Crystal	Symmetry	Case	Functional	Average distance from each atom to its closest neighbor [Å]	Shortest bond length from N to its first coordination sphere [Å]	Longest N bond length in the first coordination shell [Å]
BaSiN2	Cmce, no. 64	+2% uniaxial deformation along [010], cell otherwise fixed	PBE	2.023	1.735	1.799